| Formula | Case | Method | Remark | C 2p AO contribution to the ionized MO (vertical ionization) [%] |
|---|---|---|---|---|
| gaseous MoCp(OMe)2 | name: (cyclopentadienyl)dimethoxomolybdenum | ωB97M-V//ωB97X-D3(BJ) | spin-contaminated | 9 |